crystal; symmetry; case; theory; remark; result
neutral P atom interacting with a neutral Tc atom in vacuum; -; head-on impact, CM-frame energies, lowest electronic state obtained; scalar-relativistic MP2; not checked against measurements; "distance of closest approach (at 1 eV) 1.635 Å; distance of closest approach (at 3 eV) 1.571 Å; distance of closest approach (at 10 eV) 1.440 Å; distance of closest approach (at 30 eV) 1.249 Å; distance of closest approach (at 100 eV) 1.006 Å; distance of closest approach (at 300 eV) 0.775 Å"
fluorinated m-HfO2(-111) slab with 18.3 F atoms per nm² of surface; -; "surface F atom (bonded to Hf, and to Mo of the adsorbate; 0.6 Å below the adsorbate-free surface's top heavy atom) beside intact adsorbed MoO2Cl2, adsorbed at a surface density of 0.76 × 10¹⁴ per cm²"; r2SCAN ΔSCF on r2SCAN+rVV10 geometries; "its lab check passed, but had no case like this; the surface is metastable, as it has a lower form; a bond of the surface opens"; core-level F 1s binding energy (from the vacuum level of the adsorbate-free surface, calibrated to one measured line) 691.83 eV
alpha-quartz germania; -; point defect F_O, charge 0, spin 1/2, about C1 symmetry, nucleus: Ge with 3 O at 1.77 to 1.78 Å, with the most spin; PBEsol on HSE06 geometries; "this charge is never the stable one; the isotropic part lacks core polarization"; "isotropic ⁷³Ge hyperfine coupling a -655 MHz; axial ⁷³Ge hyperfine coupling b (A∥ = a + 2b) -15.1 MHz"
IrAl; Pm-3m; Cl trapped at a vacancy of Al, Cl next to 8 Ir and 6 Al; r2SCAN; "the real crystal is probably full of vacancies, unlike this ideal one; rough, from a coarse k-mesh"; relaxation volume 7.3 Å³